Calculated properties

| formula | space group | system | method | remark | result |
|---|---|---|---|---|---|
| SiI3CH3 adsorbed on Si-terminated t-MoSi2(112) | - | - | rev-vdW-DF2 | - | d_C–H of the adsorbed species 1.10 Å; d_C–Si of the adsorbed species 1.87 Å; maximum Si-I bond length within the adsorbate 2.50 Å |
| interstitial H in amorphous Ga-Zn-O with an Ga/Zn atomic ratio of 5/1 | - | 174-atom sample no. 1, Fermi level at the conduction band minimum, against ½H2 | DD-PBE0 | a learned potential made the glass; not checked against measurements; includes a lasting rearrangement of the glass | formation energy E_f at the most favorable site for OH with two neighboring trapped electrons at charge -1 -0.49 eV |
| gaseous B(OiPr)2 | - | name: diisopropoxoboron | binary-encounter-Bethe (BEB) theory on Hartree-Fock orbitals with an ωB97M-V threshold | not checked against measurements | maximum total electron-impact ionization cross section 19.9 Å²; electron energy at the peak of the ionisation cross section 80 eV |
| amorphous Ga-Zn-O with Ga:Zn = 1:5 | - | O atom (neighbours Ga at 1.84 Å (which has 3 O), Ga at 1.85 Å (4 O), Zn at 1.99 Å (4 O), Zn at 2.47 Å (5 O); 2.96 Å from the defect) at an O vacancy (charge +1; the missing O was bonded to 2 Ga and 1 Zn; nearest metals Ga at 1.6 Å, Ga at 1.9 Å, Zn at 2.2 Å, Zn at 3.0 Å and Zn at 3.4 Å) | HSE06 on r2SCAN geometries | not checked against measurements; a learned potential made the glass; the structure isn't a minimum in HSE06; this form is never the stable one in HSE06 | one-third of the trace of the ¹⁷O hyperfine tensor -27.3 MHz; principal ¹⁷O hyperfine coupling constant of smallest magnitude -17.2 MHz; ¹⁷O hyperfine coupling Ayy (intermediate-magnitude principal value) -17.5 MHz; ¹⁷O hyperfine principal value (largest in magnitude) -47.1 MHz |
| amorphous multicomponent oxide with In, Ga and Zn cations in a mole ratio of 2:3:1 | - | In atom (bonded to 6 O; to 5 O without the defect; 2.76 Å from the defect) at interstitial H (charge -1; as a hydroxyl; nearest metals Zn at 2.5 Å, Ga at 2.6 Å, In at 2.8 Å, In at 2.9 Å and In at 3.0 Å) | r²SCAN | not checked against measurements; a learned potential made the glass; metals trap two of the electrons, and in HSE06 such forms are almost never as stable as charge +1; includes a lasting rearrangement of the glass; without the cell's charged background, about 0.2 eV higher per unit of positive charge; with the core hole its sign may differ | In 1s XPS binding energy shift (initial-state approximation) referenced to the mean of all In sites in the defect-free film -0.32 eV; In 1s binding energy shift without final-state effects, relative to the same atom in the absence of the defect -0.42 eV |
| an isolated pair of neutral Li and Hg atoms | - | lowest electronic state found, spin-unrestricted | scalar-relativistic ωB97M-V | unlike r2SCAN's | net number of unpaired electrons at 0.3 Å 1 |
| short-circuited Ru(0001)/Hf0.5Zr0.5O2(111)/Ru(0001) capacitor with a polar Pca2_1 film | - | 6 cation planes thick, ordered alloy, hcp Ru strained to fit the film, abrupt single-domain model, polarization counted from cubic fluorite, with Y in place of all the outermost cations and 1/2 O removed for each outermost cation at its top interface, polarized away from the top interface | LDA on r2SCAN+rVV10 geometries | not checked against measurements | ΔΦBn (top interface, vs. stoichiometric interface) 0.66 eV |
| gaseous GeMe3(SiCl3)⁺ | - | doublet, cation of: trimethyl(trichlorosilyl)germane | ωB97X-D3(BJ) | - | centre-to-ligand Ge–C distance 1.926 Å; distance between Ge and Si 2.655 Å; ∠C–Ge–C 118 degrees; smallest angle between Ge–C and Ge–Si bonds at the same Ge atom 98 degrees; widest C–Ge–Si angle 99 degrees |
| InGaZnO4 (R3m) containing 3.1×10²¹ cm⁻³ of Hf_In defects (25% of In sites) | - | crystal with Ga and Zn in separate layers, periodic array of neutral dopants, at the undoped r2SCAN lattice, no spin-orbit coupling | LAK on r2SCAN geometries | the same calculation in HSE06 missed its lab check | calculated doping-induced band gap change between the host-like band edges 0.086 eV |
| MeOH adsorbed on α-cristobalite SiO2(101) with 4.9 F per nm² | - | coverage 0.61 per nm², intact | RPBE-D3//r2SCAN+rVV10 | not checked against measurements | ΔE_ads (negative means binding) -0.32 eV |
| Si(001)-(2×1):H surface with SB steps of the rebonded type, bare only at the reaction site | - | reaction SiH3Cl(g) → SiH3* + Cl* (dissociative adsorption) at the two atoms of the upper terrace's last dimer (bare Si and bare Si), 4.73 nm² cell | transition-state theory on r2SCAN+rVV10 | this method missed its lab check on barriers | log10 of the reaction rate per free site in s⁻¹ from the gas at 1 Torr and 400 °C 2.3; log10 of the reaction rate per free site in s⁻¹ from the gas at 1 Torr and 600 °C 2.2; log10 of the reaction rate per free site in s⁻¹ from the gas at 1 Torr and 800 °C 2.3; log10 of the reaction rate per free site in s⁻¹ from the gas at 1 Torr and 1000 °C 2.3; log10 of the surface reaction rate constant in s⁻¹, starting from the adsorbed state, at 400 °C 10.5; log10 of the surface reaction rate constant in s⁻¹, starting from the adsorbed state, at 600 °C 10.7 |
| ordered Hf0.5Zr0.5O2 | P-1, triclinic | Gd substitutional on Zr, an ordered alloy | DD-RSH-CAM | this method missed its lab check | highest stable defect charge state 1 e; lowest value of q among the stable charge states -1 e |
| Si-terminated CaF2-type CoSi2(111) with a single N atom adsorbed per surface supercell | - | cut with its top layer 0.77 Å above the next (Co) layer, 147 Å² surface cell | r2SCAN + Boltzmann transport | this method missed its lab check on pure metals | surface diffuseness 1 − p (0 = fully specular) 0.736; surface-scattering contribution to the resistivity–thickness product per surface, thick-film limit 13.90 μΩ cm nm; diffuse-scattering cross-section of a single defect 62.0 Å²; added resistivity × thickness versus the clean surface, scaled to one defect per nm² 11.71 μΩ cm nm |
| *WO2F2 → *WOF2 + *O on t-WSi2(112) (tetragonal phase, Si-terminated) | - | - | harmonic transition-state theory on r2SCAN+rVV10//rev-vdW-DF2 | the same calculation in rev-vdW-DF2 missed its lab check on barriers; the surface itself rearranges | log10 of the reverse rate constant in s⁻¹ at 300 °C, per site at unit coverages 7.1 |
| amorphous In-Ga-Zn oxide (In:Ga:Zn = 1:1:4) | - | O atom (bonded to 4 Zn at 1.93 to 2.25 Å), defect-free, quenched sample 1 | HSE06 on r2SCAN geometries | such values missed their lab check; a learned potential made the glass | ¹⁷O quadrupolar coupling constant C_Q 2.15 MHz |
| an adlayer of SiF on Ru/Si-terminated CsCl-type RuSi(110) | - | 0.97 nm² cell | r2SCAN+rVV10//rev-vdW-DF2 | not checked against measurements; the surface itself rearranges; at best metastable in rev-vdW-DF2; a forced packing, past saturation | adlayer energy of formation normalized per adsorbate, 15.4 adsorbates per nm², reference gases HF, SiH4 and H2 -0.99 eV |
| HfI4 on clean Cu(111) | - | coverage 1.14 per nm², intact | rev-vdW-DF2 | - | shortest Hf-Cu bond length between adsorbate and surface 2.43 Å |
| bare tungsten(110) | - | reaction Hf(NMe2)4 → C8H23HfN4* + H* (by C-H scission; Hf(NMe2)4 = tetrakis(dimethylamido)hafnium) at a full inhibitor layer of methanesulfonic acid (bound by MeSO3H → CH3SO3* + ½ H2; 6.1 per nm²), less one molecule per cell,, 1.48 nm² cell | rev-vdW-DF2//r2SCAN+rVV10 | not checked against measurements; a product has no bond to the surface, and might desorb; the inhibitors move aside, over an unknown barrier | energy change of reaction from isolated reactants to adsorbed products -0.11 eV |
| polar Pca2₁ Hf0.75Zr0.25O2 containing Sr on 3.12% of cation sites together with compensating O-site vacancies on 1.56% of O sites | - | stress-free, one quasi-random Hf23Zr8SrO63 cell, single domain, axis 1 the long one and 3 along the polarization as counted from fluorite | HSE06 | not checked against measurements | stress-form piezoelectric constant (e33) -1.28 C/m2; stress-form piezoelectric constant (e31) -1.74 C/m2; stress-form piezoelectric constant (e32) -1.56 C/m2; stress-form piezoelectric constant (e15) -0.31 C/m2; stress-form piezoelectric constant (e24) 0.49 C/m2 |
| an isolated pair of neutral Co and Kr atoms | - | lowest electronic state found, head-on collision, by centre-of-mass energy | scalar-relativistic Hartree-Fock | not checked against measurements | turning-point distance for a collision energy of 1000 eV 0.578 Å; turning-point distance for a collision energy of 3000 eV 0.4001 Å |
| Si(001)-(2×1)-Cl surface, one Ge atom located just below the surface reaction site | - | reaction H2(g) + Cl* → H* + HCl(g) (exchange with a surface group; the two bonds swap partners) at a surface Si atom, 2.36 nm² cell | HSE06-D3(BJ)//r2SCAN+rVV10 | not checked against measurements | reactant adsorption energy (negative if bound) -0.05 eV; reaction energy ΔE, separated reactants → separated products 0.76 eV; E(adsorbed products) − E(separated reactants), before desorption 0.58 eV; desorption energy of the gaseous product 0.18 eV |
| Cl-doped amorphous In-Zn-O (one Cl_O, In:Zn = 2:1) | - | at an O site originally bonded to In at 2.05 Å, In at 2.10 Å, In at 2.20 Å, In at 2.34 Å | HSE06 | a learned potential made the glass; not checked against measurements; one site in one model; includes a lasting rearrangement of the glass | ΔE for filling V_O with ½Cl2 (q = 0 → +1, EF = E_CBM, negative if favorable) -2.07 eV; ΔE for filling V_O with ½Cl2 (q = +2 → +1, EF = E_CBM, negative if favorable) -0.40 eV |
| amorphous In-Zn oxide (In:Zn = 1:3) | - | Zn atom (bonded to 4 O; 2.49 Å from the defect) at interstitial H (charge +1; as a hydroxyl; nearest metals Zn at 2.3 Å, Zn at 2.3 Å, Zn at 2.5 Å, Zn at 2.5 Å and In at 2.6 Å) | HSE06 on r2SCAN geometries | such values missed their lab check; a learned potential made the glass | ⁶⁷Zn NQCC (C_Q) -14.3 MHz |
| amorphous InGaZnO4 (a-InGaZnO4) | - | In atom (bonded to 6 O; to 5 O without the defect; 2.51 Å from the defect) at interstitial H (charge -1; as a hydroxyl; nearest metals Ga at 2.4 Å, In at 2.5 Å, In at 2.7 Å, In at 2.9 Å and In at 3.1 Å) | r²SCAN | such values missed their lab check, which had only other elements; a learned potential made the glass; metals trap two of the electrons, and in HSE06 such forms are almost never as stable as charge +1; includes a lasting rearrangement of the glass | quadrupole coupling constant C_Q of ¹¹⁵In 257 MHz; EFG tensor asymmetry 0.57 |
| (Mg, Si)-codoped w-AlN with Mg on 16.7% and Si on 16.7% of cation sites | - | (0001) film at +3% biaxial strain, one quasi-random Al32Mg8Si8N48 cell | r2SCAN+rVV10 | - | mean Born effective charge of N, ⊥ c -2.53 e; Z*33(N), mean, with axis 3 along c -2.69 e |
| gas-phase reaction cyclo[CHCHCHCHCHCHCHCH] → cyclo[CCHCHCHCHCHCHCH] + H | - | - | PBE0-D3(BJ) | - | reaction enthalpy ΔrH at T = 298 K 380.9 kJ/mol; ΔS_rxn (298 K, 1 bar) 131 J/(mol K) |
| reaction RuOF4(g) + 3 H2(g) → Ru(s) + H2O(g) + 4 HF(g) | - | - | rev-vdW-DF2 | this method missed its lab check, putting depositions too far uphill | electronic contribution to the reaction energy -4.72 eV; Gibbs free energy change at 200 °C for gaseous reactants and products each at 1 bar -5.14 eV; Gibbs free energy change at 300 °C for gaseous reactants and products each at 1 bar -5.32 eV; Gibbs free energy change at 400 °C for gaseous reactants and products each at 1 bar -5.49 eV |
| the gas-phase dissociative ionization e⁻ + B(NH2) → B⁺ + NH2 + 2 e⁻ | - | - | PBE0-D3(BJ)//ωB97X-D3(BJ) | not checked against measurements | minimum energy thermochemically required for the reaction at 0 K 14.18 eV |
| 4-layer stack of InSe in AbbA BccB CbbC BaaB stacking | - | sites lettered from the bottom, anions in capitals | LDA | not checked against measurements | E_VBM − E_vac (top side) -5.576 eV; CBM vs. vacuum (top surface) -4.878 eV |
| In,Nb-codoped polar orthorhombic ZrO2 (Pca2₁) with 6.25% In and 6.25% Nb on the cation sites | - | stress-free, one quasi-random Zr28In2Nb2O64 cell | LDA | not checked against measurements | a lattice parameter 5.213 Å; unit-cell edge b 5.008 Å; lattice parameter c 5.030 Å |
| loss of one H atom from adsorbed CH2CNHC to the Rh(111) surface, leaving CH2CNC* and H* | - | - | r2SCAN+rVV10//rev-vdW-DF2 | not checked against measurements; the slab's lower magnetic state isn't used | surface reaction energy ΔE, each adsorbate in its own cell -0.09 eV |
| reaction MoCl4(g) + 2/3 Al(CH3)3(g) → Mo(s) + 2/3 AlCl3(g) + 2 CH3Cl(g) | - | - | ωB97M(2) with measured sublimation enthalpies | the same calculation in ωB97M-V missed its lab check | ΔrH(298 K) -1.79 eV |